{"formula": "wurtzite AlN", "sg": "#186", "case": "Ti_Al–S_N, charge +1, spin 1/2, about Cs symmetry, nucleus: N with 3 Al at 1.86 to 1.88 Å and 1 Ti at 1.99 Å, 1.99 Å from the atom with the most spin, mean of 2 alike", "xc": "r2SCAN on HSE06 geometries", "¹⁴N nuclear quadrupole coupling constant [MHz]": -0.65, "N↑ − N↓ in the atom's Voronoi cell [electrons]": 0.029}
{"formula": "α-GaN", "case": "point defect Nb_Ga, charge +1, spin 1/2, about C1 symmetry, nucleus: N with 3 Ga at 1.97 to 1.98 Å and 1 Nb at 2.05 Å, 2.05 Å from the atom with the most spin", "xc": "r2SCAN on HSE06 geometries", "¹⁴N nuclear quadrupole coupling constant [MHz]": -1.00, "N↑ − N↓ in the atom's Voronoi cell [electrons]": 0.043}